PW91 predicts that Pt$_{3}$PdGeSi$_{3}$ (space group No. 6) has a near-Fermi-level density of states (DOS, window half-width ≈ 0.2 eV) of 0.249 states/eV per atom.

AM05 predicts that Ti$_{4}$C$_{3}$N (space group No. 166) (biaxially strained by +1.5% in the (0001) plane) has a near-Fermi-level density of states (DOS, window half-width ≈ 0.2 eV) of 0.198 states/eV per atom, an E$_{strain}$ of 7.973 meV/atom and an average in-plane stress (σ$_{xx}$ + σ$_{yy}$)/2 (tensile > 0) of 8.729 GPa.

r²SCAN predicts that Cd$_{2}$AgIn (space group No. 216) has a near-Fermi-level density of states (DOS, window half-width ≈ 0.2 eV) of 0.351 states/eV per atom and an average Fermi velocity of 13.53 10⁵ m/s.

PBEsol gives iron platinum (space group No. 44) a near-Fermi-level density of states (DOS, window half-width ≈ 0.2 eV) of 0.802 states/eV per atom, an electron spin polarization in an energy window around E$_{F}$ of -35.53 % and a largest atomic spin magnetic moment of 2.973 μ_B. In the lab, FePt (CuAuI type, P4/mmm) shows an ordered moment of 2.8 μB (for Fe, 300 K, ordered, moment parallel to c, neutron diffraction).

PBEsol gives lanthanum manganite (space group No. 221) a near-Fermi-level density of states (DOS, window half-width ≈ 0.2 eV) of 0.242 states/eV per atom, an electron spin polarization in an energy window around E$_{F}$ of -28.44 % and a largest atomic spin magnetic moment of 3.028 μ_B. Experiment gives LaMnO3 (Pnma) an ordered moment of 3.7 μB (for Mn).

r2SCAN+rVV10 predicts that ZrTaCN (space group No. 156) (biaxially strained by -1.5% in the (0001) plane) has a near-Fermi-level density of states (DOS, window half-width ≈ 0.2 eV) of 0.214 states/eV per atom and an average Fermi velocity of 5.450 10⁵ m/s.

PBE gives CoPdGeSi (space group Pmm2) (on the lattice of CoNiGeSi) a near-Fermi-level density of states (DOS, window half-width ≈ 0.2 eV) of 0.486 states/eV per atom, an average Fermi velocity of 3.485 10⁵ m/s and a largest atomic spin magnetic moment of 0.189 μ_B.

PW91 predicts that Sn2CGe (space group Pm) (at 12 GPa) has a near-Fermi-level density of states (DOS, window half-width ≈ 0.2 eV) of 0.378 states/eV per atom.

LDA predicts that CSi$_{7}$ (space group No. 215) has a near-Fermi-level density of states (DOS, window half-width ≈ 0.2 eV) of 0.043 states/eV per atom, a Hill-averaged shear modulus G$_{H}$ of 77.92 GPa, a VRH-averaged elastic modulus E of 190.5 GPa, an elastic modulus C$_{11}$ of 193.4 GPa, an elastic modulus C$_{12}$ of 74.87 GPa and an elastic modulus C$_{44}$ of 93.55 GPa.

PBE gives TiNbC$_{2}$ (space group No. 166) a near-Fermi-level density of states (DOS, window half-width ≈ 0.2 eV) of 0.312 states/eV per atom and an average Fermi velocity of 6.183 10⁵ m/s.

PBE gives CdSnSeTe (space group No. 156) a near-Fermi-level density of states (DOS, window half-width ≈ 0.2 eV) of 0.055 states/eV per atom.

LDA gives lanthanum cobalt manganite (space group No. 225) (remark: doubtful) a near-Fermi-level density of states (DOS, window half-width ≈ 0.2 eV) of 0.186 states/eV per atom and an electron spin polarization in an energy window around E$_{F}$ of 25.77 %.